DFT results

Crystal  Symmetry  Case  Theory  Remark  Result
Ca2MgPd4Sb3  P-4m2  -  r²SCAN  -  N(E) within ~0.4 eV of EF 0.432 states/eV per atom
CaAuAl  P31m  neutral Ca vacancy, 27-atom cell, from the pure elements  GGA-PBEsol  -  formation energy 2.48 eV
Sn6InCuAu4  #146  point defect Pt_Au (site 1 of 4), 1 out of 8  r²SCAN+SOC  doubtful: it includes the strain energy of another functional's geometry  substitution energy E_sub -0.92 eV
Hf6Fe5Ni  C2/m  -  PBEsol+DMFT  -  maximum long-time d-shell magnetic moment in the paramagnetic phase 0.273 μB; largest instantaneous d-electron local moment 1.672 μB